First-principles data

polar o-phase (Pca21) HfO2 (110) film with 12 layers of metal ions and vacuum on both sides, polar axis c, bare by r2SCAN+rVV10 (remark: not checked against measurements) => separation of cation layers 1 and 2 (layer 1 outermost, mean of the two faces) 1.300 Å, separation of cation layers 2 and 3 (layer 1 outermost, mean of the two faces) 2.202 Å, separation of cation layers 3 and 4 (layer 1 outermost, mean of the two faces) 1.499 Å, separation of cation layers 4 and 5 (layer 1 outermost, mean of the two faces) 2.082 Å, separation of cation layers 5 and 6 (layer 1 outermost, mean of the two faces) 1.554 Å, separation of cation layers 6 and 7 (layer 1 outermost, mean of the two faces) 2.060 Å
m-ZrO2 (111) slab in vacuum (P21/c, 5 cation layers), with 1 HCl taken up on each face per 49 Å² cell by r2SCAN+rVV10 (remark: not checked against measurements) => separation of cation layers 1 and 2 (layer 1 outermost, mean of the two faces) 2.845 Å, separation of cation layers 2 and 3 (layer 1 outermost, mean of the two faces) 2.850 Å
polar o-phase (Pca21) Hf0.5Zr0.5O2 (001) film with 6 layers of metal ions and vacuum on both sides, polar axis c, Hf and Zr in alternate planes, at -1.5% biaxial strain, bare, faces named by its polarization as cut by r2SCAN+rVV10 (remark: not checked against measurements; the film left that phase as it relaxed, and what it became depends on the search) => separation of cation layers 1 and 2 (layer 1 at the face with positive polarization charge) 2.676 Å, separation of cation layers 2 and 3 (layer 1 at the face with positive polarization charge) 2.680 Å, separation of cation layers 3 and 4 (layer 1 at the face with positive polarization charge) 2.662 Å, separation of cation layers 4 and 5 (layer 1 at the face with positive polarization charge) 2.680 Å, separation of cation layers 5 and 6 (layer 1 at the face with positive polarization charge) 2.676 Å
free-standing (100) nanosheet of β-Ga2O3 (C2/m) containing 6 layers of cations, indexed on a 12.2 × 3.0 × 5.8 Å cell, 2×1 cell, with 2 HF taken up on each face per 35 Å² cell by r2SCAN+rVV10 (remark: not checked against measurements) => separation of cation layers 1 and 2 (layer 1 outermost, mean of the two faces) 2.969 Å, separation of cation layers 2 and 3 (layer 1 outermost, mean of the two faces) 2.982 Å, separation of cation layers 3 and 4 (layer 1 outermost, mean of the two faces) 2.969 Å
substrate-free alpha-Al2O3 film (R-3c corundum) with (01-12) orientation and 8 layers of cations, indexed on a 4.8 × 4.8 × 13.0 Å cell, with 2 HF taken up on each face per 24 Å² cell by r2SCAN+rVV10 (remark: not checked against measurements) => separation of cation layers 1 and 2 (layer 1 outermost, mean of the two faces) 1.507 Å, separation of cation layers 2 and 3 (layer 1 outermost, mean of the two faces) 2.029 Å, separation of cation layers 3 and 4 (layer 1 outermost, mean of the two faces) 1.425 Å, separation of cation layers 4 and 5 (layer 1 outermost, mean of the two faces) 2.055 Å
freestanding anatase (I41/amd) TiO2 (110) slab with 10 cation layers, bare by r2SCAN+rVV10 (remark: not checked against measurements) => separation of cation layers 1 and 2 (layer 1 outermost, mean of the two faces) 0.772 Å, separation of cation layers 2 and 3 (layer 1 outermost, mean of the two faces) 1.687 Å, separation of cation layers 3 and 4 (layer 1 outermost, mean of the two faces) 1.105 Å, separation of cation layers 4 and 5 (layer 1 outermost, mean of the two faces) 1.521 Å, separation of cation layers 5 and 6 (layer 1 outermost, mean of the two faces) 1.171 Å